Simulation summary

Within RPBE, F solute diffusion along the fcc-Ir Σ7 (321)/[-111] symmetric tilt GB (remark: the same calculation in r2SCAN missed its lab check) is found to have a segregation energy referenced to the solute's lowest-energy site in bulk Ir (negative values favor segregation) of -1.54 eV.